DFT results

| crystal | system | theory | remark | result |
|---|---|---|---|---|
| amorphous 3:2:1 indium-gallium-zinc oxide | O atom (bonded to 2 Ga and 1 Zn; to 1 In, 2 Ga and 1 Zn without the defect; 1.81 Å from the defect) at interstitial H (charge -1; as a hydroxyl; nearest metals Ga at 2.5 Å, Ga at 2.6 Å, Ga at 2.6 Å, In at 2.8 Å and In at 2.8 Å) | HSE06 on r2SCAN geometries | such values missed their lab check; a learned potential made the glass; it may ionize in a larger cell; metals trap two of the electrons, and in HSE06 such forms are almost never as stable as charge +1; includes a lasting rearrangement of the glass; the sign means little, as η is near 1 | quadrupole coupling C_Q of ¹⁷O -3.70 MHz |
| amorphous Ga-Zn oxide (Ga:Zn = 5:1) | O atom (bonded to 3 Ga; 3.81 Å from the defect) at interstitial H (charge -1; as a hydroxyl; nearest metals Ga at 2.4 Å, Ga at 2.5 Å, Ga at 2.9 Å, Ga at 3.0 Å and Ga at 3.2 Å) | LAK on r2SCAN geometries | such values missed their lab check; a learned potential made the glass; metals trap two of the electrons; includes a lasting rearrangement of the glass | quadrupole coupling C_Q of ¹⁷O 4.63 MHz |
| amorphous 2:1:1 indium-gallium-zinc oxide | O atom (bonded to 2 In and 1 Zn; to 3 In and 1 Zn without the defect; 2.56 Å from the defect) at interstitial H (charge +1; as a hydroxyl; nearest metals Zn at 2.6 Å, In at 2.7 Å, In at 3.0 Å, In at 3.0 Å and In at 3.0 Å) | DFT (r2SCAN) | such values missed their lab check; a learned potential made the glass; includes a lasting rearrangement of the glass | quadrupole coupling C_Q of ¹⁷O -3.65 MHz; field-gradient asymmetry η 0.62 |
| a-In-Ga-O (cation ratio In:Ga = 1:5) | O atom (bonded to 3 Ga at 1.85 to 1.98 Å), non-defective cell, melt-quench realization 7 | r2SCAN with semicore states | such values missed their lab check; a learned potential made the glass | quadrupole coupling C_Q of ¹⁷O 5.35 MHz |
| a-Ga-Zn-O (cation ratio Ga:Zn = 1:5) | O atom (bonded to 4 Zn at 1.96 to 2.03 Å) (the 3rd highest in coupling of 3 such), non-defective cell, melt-quench realization 7 | r2SCAN with semicore states | such values missed their lab check; a learned potential made the glass | quadrupole coupling C_Q of ¹⁷O -2.56 MHz |
| amorphous 5:1:3 indium-gallium-zinc oxide | O atom (bonded to 1 In, 1 Ga and 1 Zn; 3.28 Å from the defect) at an O vacancy holding one H (charge -1; as H on metal; the missing O was bonded to 2 In, 1 Ga and 1 Zn; nearest metals Ga at 1.8 Å, In at 2.1 Å, In at 2.2 Å, Zn at 2.2 Å and In at 3.5 Å) | LAK on r2SCAN geometries | such values missed their lab check; a learned potential made the glass; it may ionize in a larger cell; metals trap two of the electrons, and in HSE06 such forms are almost never as stable as charge +1 | quadrupole coupling C_Q of ¹⁷O 4.27 MHz |
| amorphous In-Ga-Zn oxide (In:Ga:Zn = 2:3:1) | O atom (bonded to 2 Ga at 1.80 to 1.86 Å), defect-free, quenched sample 4 | r2SCAN with semicore states | such values missed their lab check; a learned potential made the glass | quadrupole coupling C_Q of ¹⁷O -5.18 MHz |
| amorphous In-Zn oxide (In:Zn = 5:1) | O atom (bonded to 3 In; 2.81 Å from the defect) at interstitial H (charge -1; as H on metal; nearest metals Zn at 1.7 Å, In at 2.0 Å, Zn at 2.5 Å, Zn at 3.2 Å and In at 3.3 Å) | HSE06 on r2SCAN geometries | such values missed their lab check; a learned potential made the glass; usually not the lowest form at this charge | quadrupole coupling C_Q of ¹⁷O 4.89 MHz |
| amorphous In-Zn oxide (In:Zn = 1:2) | O atom (bonded to 2 In and 2 Zn; 2.42 Å from the defect) at an O vacancy (charge +2; the missing O was bonded to 2 In and 2 Zn; nearest metals Zn at 2.1 Å, Zn at 2.3 Å, In at 2.4 Å, In at 2.4 Å and Zn at 2.8 Å) | LAK on r2SCAN geometries | such values missed their lab check; a learned potential made the glass; includes a lasting rearrangement of the glass | quadrupole coupling C_Q of ¹⁷O -3.13 MHz |
| a-In-Ga-O (cation ratio In:Ga = 1:2) | O atom (bonded to 1 In and 2 Ga at 1.77 to 2.10 Å), non-defective cell, melt-quench realization 5 | LAK on r2SCAN geometries | such values missed their lab check; a learned potential made the glass | quadrupole coupling C_Q of ¹⁷O 3.91 MHz |
| a-Ga-Zn-O (cation ratio Ga:Zn = 1:2) | O atom (bonded to 1 Ga and 3 Zn; to 3 Zn without the defect; 3.99 Å from the defect) at an O vacancy with one H 3.9 Å away (charge -1; as H on metal; the missing O was bonded to 1 Ga and 3 Zn; the metals nearest to the vacant site are Zn at 1.5 Å, Zn at 1.6 Å, Zn at 1.8 Å, Zn at 2.0 Å and Zn at 3.3 Å) | HSE06 on r2SCAN geometries | such values missed their lab check; a learned potential made the glass; metals trap two of the electrons, and in HSE06 such forms are almost never as stable as charge +1 | quadrupole coupling C_Q of ¹⁷O 2.74 MHz |
| amorphous Ga2O3 | O atom (bonded to 3 Ga at 1.85 to 1.91 Å), defect-free, quenched sample 8 | LAK on r2SCAN geometries | such values missed their lab check; a learned potential made the glass | quadrupole coupling C_Q of ¹⁷O 4.40 MHz |
| a-In-Ga-O (cation ratio In:Ga = 1:1) | O atom (bonded to 1 In and 2 Ga; 3.43 Å from the defect) at an O vacancy holding two H (charge +2; as one H on metal and a hydroxyl; the missing O was bonded to 2 In and 2 Ga; nearest metals Ga at 2.0 Å, In at 2.3 Å, Ga at 2.3 Å, In at 3.0 Å and In at 3.3 Å) | LAK on r2SCAN geometries | such values missed their lab check; a learned potential made the glass | quadrupole coupling C_Q of ¹⁷O 5.43 MHz |
| amorphous In-Ga-Zn oxide (In:Ga:Zn = 1:3:6) | O atom (bonded to 2 Ga and 1 Zn; 3.79 Å from the defect) at interstitial H (charge -1; as H on metal; nearest metals Zn at 1.7 Å, Ga at 1.9 Å, Zn at 2.1 Å, Ga at 2.4 Å and Zn at 2.9 Å) | HSE06 on r2SCAN geometries | such values missed their lab check; a learned potential made the glass; usually not the lowest form at this charge | quadrupole coupling C_Q of ¹⁷O 4.86 MHz |
| a-In-Ga-O (cation ratio In:Ga = 3:1) | O atom (bonded to 2 In and 1 Ga; 2.88 Å from the defect) at an O vacancy (charge +2; the missing O was bonded to 4 In; nearest metals In at 2.5 Å, In at 2.6 Å, In at 2.7 Å, In at 2.8 Å and Ga at 2.9 Å) | DFT (r2SCAN) | such values missed their lab check; a learned potential made the glass | quadrupole coupling C_Q of ¹⁷O 6.02 MHz; field-gradient asymmetry η 0.53 |
| a-In-Ga-O (cation ratio In:Ga = 2:1) | O atom (neighbours Ga at 1.97 Å (which has 4 O), Ga at 2.10 Å (5 O), In at 2.12 Å (6 O), In at 2.23 Å (7 O); 1.89 Å from the defect) at an O vacancy (charge +2; the missing O was bonded to 2 In and 1 Ga; nearest metals Ga at 2.0 Å, In at 2.3 Å, In at 2.5 Å, Ga at 2.7 Å and In at 3.0 Å) | HSE06 on r2SCAN geometries | such values missed their lab check; a learned potential made the glass | quadrupole coupling C_Q of ¹⁷O 1.74 MHz; field-gradient asymmetry η 0.70 |
| InGaZnO4 quenched into the amorphous state at 270 K ps⁻¹ | O atom (neighbours Ga at 1.84 Å (which has 4 O), Zn at 1.86 Å (4 O), Zn at 1.94 Å (4 O); 2.43 Å from the defect) at an O vacancy with one H 2.1 Å away (charge -1; as H on metal; the missing O was bonded to 1 Ga and 3 Zn; the metals nearest to the vacant site are Ga at 1.7 Å, Zn at 1.8 Å, Zn at 2.0 Å, Zn at 2.6 Å and Zn at 2.7 Å) | HSE06 on r2SCAN geometries | such values missed their lab check; a learned potential made the glass; it may ionize in a larger cell; metals trap two of the electrons, and in HSE06 such forms are almost never as stable as charge +1; includes a lasting rearrangement of the glass | quadrupole coupling C_Q of ¹⁷O 5.14 MHz; field-gradient asymmetry η 0.48 |
| amorphous 1:3:2 indium-gallium-zinc oxide | O atom (bonded to 2 In and 1 Ga at 1.83 to 2.20 Å), non-defective cell, melt-quench realization 8 | LAK on r2SCAN geometries | such values missed their lab check; a learned potential made the glass | quadrupole coupling C_Q of ¹⁷O 3.17 MHz |
| amorphous In-Zn oxide (In:Zn = 2:1) | O atom (bonded to 4 In; 3.60 Å from the defect) at an O vacancy holding one H (charge +1; as H on metal; the missing O was bonded to 4 In; nearest metals In at 1.9 Å, In at 2.4 Å, In at 2.4 Å, In at 2.8 Å and Zn at 3.5 Å) | HSE06 on r2SCAN geometries | such values missed their lab check; a learned potential made the glass | quadrupole coupling C_Q of ¹⁷O -3.05 MHz |
| amorphous 1:2:1 indium-gallium-zinc oxide | O atom (bonded to 2 Ga and 1 Zn at 1.83 to 1.95 Å), non-defective cell, melt-quench realization 5 | LAK on r2SCAN geometries | such values missed their lab check; a learned potential made the glass | quadrupole coupling C_Q of ¹⁷O 4.42 MHz |
| amorphous In-Ga-Zn oxide (In:Ga:Zn = 1:1:4) | O atom (bonded to 2 In and 2 Zn; 2.96 Å from the defect) at interstitial H (charge +1; as a hydroxyl; nearest metals Zn at 2.4 Å, Ga at 2.4 Å, Zn at 2.6 Å, In at 2.7 Å and Ga at 2.8 Å) | HSE06 on r2SCAN geometries | such values missed their lab check; a learned potential made the glass; includes a lasting rearrangement of the glass | quadrupole coupling C_Q of ¹⁷O 2.22 MHz |
| a-In-Zn-O (cation ratio In:Zn = 1:1) | O atom (bonded to 3 In; 3.11 Å from the defect) at an O vacancy holding two H (charge 0; as two H on metals; the missing O was bonded to 3 In and 1 Zn; nearest metals Zn at 1.9 Å, In at 2.1 Å, In at 2.2 Å, In at 2.8 Å and In at 3.0 Å) | DFT (r2SCAN) | such values missed their lab check; a learned potential made the glass | quadrupole coupling C_Q of ¹⁷O 5.59 MHz; field-gradient asymmetry η 0.45 |
| amorphous 3:1:1 indium-gallium-zinc oxide | O atom (bonded to 3 In; 3.37 Å from the defect) at interstitial H (charge -1; as H on metal; nearest metals Zn at 1.6 Å, In at 1.9 Å, In at 2.3 Å, Zn at 3.0 Å and Zn at 3.5 Å) | HSE06 on r2SCAN geometries | such values missed their lab check; a learned potential made the glass; usually not the lowest form at this charge | quadrupole coupling C_Q of ¹⁷O 6.20 MHz |
| amorphous Ga-Zn oxide (Ga:Zn = 1:1) | O atom (bonded to 2 Ga and 1 Zn at 1.85 to 2.03 Å), defect-free, quenched sample 4 | LAK on r2SCAN geometries | such values missed their lab check; a learned potential made the glass | quadrupole coupling C_Q of ¹⁷O 3.16 MHz |
| a-In-Zn-O (cation ratio In:Zn = 1:3) | O atom (bonded to 4 Zn; 2.73 Å from the defect) at an O vacancy with one H 3.0 Å away (charge -1; as H on metal; the missing O was bonded to 1 In and 3 Zn; the metals nearest to the vacant site are Zn at 1.4 Å, Zn at 1.5 Å, In at 2.1 Å, Zn at 2.5 Å and Zn at 3.2 Å) | DFT (r2SCAN) | such values missed their lab check; a learned potential made the glass; it may ionize in a larger cell; metals trap two of the electrons, and in HSE06 such forms are almost never as stable as charge +1 | quadrupole coupling C_Q of ¹⁷O 3.05 MHz; field-gradient asymmetry η 0.29 |
| a-Ga-Zn-O (cation ratio Ga:Zn = 2:1) | O atom (bonded to 2 Ga and 1 Zn; to 2 Ga without the defect; 3.05 Å from the defect) at interstitial H (charge +1; as a hydroxyl; nearest metals Ga at 2.4 Å, Ga at 2.6 Å, Zn at 2.6 Å, Ga at 2.6 Å and Zn at 3.2 Å) | DFT (r2SCAN) | such values missed their lab check; a learned potential made the glass | quadrupole coupling C_Q of ¹⁷O 6.22 MHz; field-gradient asymmetry η 0.45 |
| amorphous 5:1:6 indium-gallium-zinc oxide | O atom (bonded to 1 In and 3 Zn; 3.14 Å from the defect) at an O vacancy (charge 0; the missing O was bonded to 1 In and 3 Zn; nearest metals In at 1.8 Å, Zn at 1.9 Å, Zn at 2.1 Å, Zn at 2.7 Å and Zn at 3.7 Å) | HSE06 on r2SCAN geometries | such values missed their lab check; a learned potential made the glass | quadrupole coupling C_Q of ¹⁷O 1.90 MHz |
| amorphous In-Ga-Zn oxide (In:Ga:Zn = 10:1:1) | O atom (bonded to 3 In and 1 Ga; 2.51 Å from the defect) at an O vacancy with one H 2.5 Å away (charge -1; as H on metal; the missing O was bonded to 2 In and 1 Ga; the metals nearest to the vacant site are In at 1.4 Å, Ga at 1.6 Å, In at 2.2 Å, In at 3.2 Å and In at 3.5 Å) | LAK on r2SCAN geometries | such values missed their lab check; a learned potential made the glass; metals trap two of the electrons, and in HSE06 such forms are almost never as stable as charge +1; the sign means little, as η is near 1 | quadrupole coupling C_Q of ¹⁷O -2.51 MHz |
| amorphous In2O3 | O atom (bonded to 3 In; 3.75 Å from the defect) at an O vacancy holding one H (charge +1; as H on metal; the missing O was bonded to 4 In; nearest metals In at 2.0 Å, In at 2.3 Å, In at 2.4 Å, In at 2.8 Å and In at 4.0 Å) | DFT (r2SCAN) | such values missed their lab check; a learned potential made the glass | quadrupole coupling C_Q of ¹⁷O 5.56 MHz; field-gradient asymmetry η 0.60 |